transition-state theory on r2SCAN+rVV10 (no better than guessing on published processes) predicts that the initial uptake of MoO2Cl2 after the inhibitor benzotriazole (100 Pa; a layer with a one-molecule gap in each cell wherever it stays) on pristine Mo(110) compared with an amorphous Si₃N₄ surface carrying 4.3 NH₂ and 4.3 NH groups per nm² (precursor partial pressure 10 Pa) (remark: this method missed its lab check on sticking probabilities; first steps on ideal surfaces, not a film's selectivity; one patch of a glass that a learned potential made; the limits are for a further step that takes 1 s or no time; the slab has a lower form; this approach missed its lab check on selectivity; uptake on Mo(110) may be too high; uptake on Si3N4 may be too low) has a log10 uptake-rate ratio, Mo(110) over Si₃N₄, at 250 °C (lower bound) of 5.7, a log10 uptake-rate ratio, Mo(110) over Si₃N₄, at 400 °C (lower bound) of 5.4, a log10 uptake-rate ratio, Mo(110) over Si₃N₄, at 550 °C (lower bound) of 5.1, an upper bound for the uptake rate on Mo(110) relative to that on Si₃N₄, as log10, at 250 °C of 9.4, an upper bound for the uptake rate on Mo(110) relative to that on Si₃N₄, as log10, at 400 °C of 8.2 and an upper bound for the uptake rate on Mo(110) relative to that on Si₃N₄, as log10, at 550 °C of 7.4.